First-principles data

1. CaGe$_{2}$S$_{5}$ in Fd-3m, cubic: an independent-particle absorption spectrum (r2SCAN+rVV10, shifted to HSE06's gap) Δn(589 nm) 0.000